O vacancy with 2 neighboring O replaced by 2 N, near the a-ZrO2/a-Al2O3 interface, 0.1 Å from interface 1 on the amorphous Al2O3 side / HISS (remark: one site in one model; the defect moves or rebonds away from this site; includes a wider rearrangement of the stack; the same calculation in HSE06 missed its lab check) / trap energy ET − EV for the 0/-2 transition, with respect to the a-ZrO2 valence band 5.06 eV